[HSE] LaAuO3 (C2/m, monoclinic): computed band gap = 3.59 eV
[r2SCANh] Ta3O7F (Cmm2, orthorhombic): computed band gap = 3.75 eV